First-principles data

[PBE+D3(BJ)] sodium bromide (space group R-3m, #166), point defect Vac_Br[0], (111) biaxial strain ε = +1.5%, 32-atom cell, Br-rich limit (remark: doubtful: it includes the strain energy of another functional's geometry): defect formation enthalpy ΔH_f = 4.59 eV
[PBEsol] HgCd2S2Se (11-20) surface (space group P3m1, #156), film thickness 6.3 Å: IP = 5.65 eV
[PBEsol] Fe3CoPdNi (010) surface (space group Amm2, #38), film thickness 5.5 Å: average nearest-neighbor distance = 2.453 Å, film thickness t from the outermost nuclear positions = 3.826 Å, shortest interatomic distance = 2.376 Å
[LDA] B20 cobalt monosilicide (space group P2_13, #198), point defect Ge_Si, 1-in-16 replacement (remark: doubtful: it includes the strain energy of another functional's geometry): substitutional energy = 0.99 eV
[HSE06] In4Te2SeS (space group Cm, #8), 2D sheet, 1L nanosheet: calculated band gap E_g = 1.73 eV
[LDA] In5GaN3As3 (space group P31m, #157), point defect Ge_In (3-fold site), doped with 20% germanium: density of states within about 0.4 eV of the Fermi energy = 0.178 states/eV per atom
[PET-MAD-S 1.6 (machine-learned potential)] BiSbTe3, point defect Sb_Te[0] (next to 3 Bi and 3 Sb) in a sheet, relative to the pure elements, supercell of 20 atoms: defect formation enthalpy ΔH_f = 1.23 eV
[vdW-DF-C09] Fe2CoNi (space group P4/mmm), (110) surface, 6.8 Å film: density of states within about 0.2 eV of the Fermi energy = 1.263 states/eV per atom, spin polarization near the Fermi level = -26.12 %, max. atomic spin moment m_s = 2.811 μ_B